First-principles data

otherwise bare Si(001)-(2×1) strained +1.5% in plane, reaction SiH2Cl* → SiHCl* + H* (decomposition of an adsorbed fragment; the group's H moves to a surface Si atom that is two bonds from its site) at the two atoms of one dimer (Si-SiH2Cl and Si-Cl), 2.44 nm² cell by rev-vdW-DF2//r²SCAN+rVV10 (remark: r2SCAN+rVV10 missed its lab check on barriers; a bare dimer is flat rather than buckled in some state; a ligand bridges two atoms, which the equation doesn't show; a spin crossing wasn't calculated; a state may be no true minimum; its electronic state is in doubt; on this stretched face a flat dimer may be lower; the reference surface relaxed to a lower form) → reverse activation barrier Ea(rev) 0.76 eV
β-Si3N4(0001) surface with 6.0 NH2/nm² and 6.0 NH/nm², reaction N-Si(SiCl3)Cl2* + NH2 → N-Si(SiCl3)Cl(NH2)* + Cl (ligand's substitution by a radical; following N-H* + Si2Cl6 → N-Si(SiCl3)Cl2* + HCl; the grafted Si is bonded to one NH of the surface; SiCl3 = trichlorosilyl), 1.50 nm² cell by rev-vdW-DF2//r²SCAN+rVV10 (remark: not checked against measurements; a barrierless path may exist; a state is metallic, and so sensitive to the k-mesh) → activation barrier for the reverse reaction, starting from the adsorbed products 1.71 eV, effective barrier with desorption included (largest climb from any state to a later one along the reaction path) 1.62 eV
otherwise H-terminated Ge(001)-(2×1), reaction BCl2* + H* → BCl* + HCl(g) (elimination from an adsorbed fragment; the group's Cl leaves with the other site's H, and its B atom bonds to that site) at the two atoms of one dimer (Ge-BCl2 and Ge-H), 2.56 nm² cell by ωB97M-V//r²SCAN+rVV10 (remark: not checked against measurements; other bonds change too) → Ea,rev (from adsorbed products) 0.48 eV
H-covered GaN(0001)-2×2 with N adatoms, reaction SiH2Cl2(g) + H* → SiH2Cl* + HCl(g) (exchange with a surface group; the molecule's Cl atom bonds to the surface group's H atom, and the rest of the molecule stays on the surface) at a surface N adatom, 1.05 nm² cell by r²SCAN+rVV10 (remark: not checked against measurements; a higher saddle may lie on the way; the saddle covers only a later part of the step; the saddle covers only part of the step; the saddle may be that of another motion) → Ea,rev (from adsorbed products) 0.03 eV
normal Ga–O bond near the interface of SiO2 with the polar faces of GaN, 0.0 Å into the GaN from interface 1, the Ga face, (0001), of GaN against SiO2, total charge 0, reaction: Ga-O + H2O → Ga-OH + H-O by RPBE (remark: one path at one site in one model; the end is hardly a minimum; not checked against measurements) → backward barrier 0.01 eV, energy of the final state relative to the initial state 0.10 eV
normal Si-Si bond close to the Si(001)/SiO2 interface in model 2, 1.9 Å into the Si from interface 1, total charge 0, reaction: Si-Si + NH3 → Si-NH2 + H-Si by RPBE (remark: one path at one site in one model; an end point may not be fully relaxed; more than one step, with one saddle converged; not checked against measurements) → backward barrier 1.80 eV
otherwise clean InN(10-10) surface, reaction OH* + H* → O* + H2(g) (elimination from an adsorbed fragment; the group's H leaves with the other site's H) at two bonded surface atoms (In-OH and N-H), 1.61 nm² cell by rev-vdW-DF2//r²SCAN+rVV10 (remark: not checked against measurements; a spin crossing wasn't calculated; its electronic state is in doubt; the path's product lies well above the lowest; the surface rearranged as it relaxed) → Ea,rev (from adsorbed products) 0.16 eV
amorphous SiO2 with 4.1 OH per nm², reaction O-SiMe2(NMe2)* + H2O → O-SiMe2(OH)* + HNMe2 (co-reactant's ligand exchange; following O-H* + SiMe2(NMe2)2 → O-SiMe2(NMe2)* + HNMe2; the grafted Si is bonded to one O of the surface), 1.45 nm² cell by RPBE//r²SCAN+rVV10 (remark: r2SCAN+rVV10 missed its lab check on barriers; a higher saddle may lie on the way; one patch of a glass that a learned potential made; the saddle covers only a later part of the step; the saddle covers only part of the step) → reverse activation barrier, largest minimum-to-saddle rise 1.11 eV